Simulation summary

According to r2SCAN, ordered Mg₀.₂₅Cd₀.₇₅S [#215] has a Hill-averaged shear modulus G_H of 17.93 GPa, an isotropic Young's modulus in the Voigt–Reuss–Hill (VRH) scheme of 48.93 GPa, a mixing enthalpy with respect to F-43m CdS and F-43m MgS of 0.681 meV/atom, a Poisson's ratio ν_H in the Hill approximation of 0.364, a longitudinal sound velocity v_l (polycrystalline) of 4.518 km/s and a polycrystalline transverse sound velocity of 2.086 km/s.

According to r2SCAN, the Fe₃B₂ (101) surface [#127] (film thickness 5.0 Å) (remark: doubtful) has a γ_surf of 3.0 J/m2.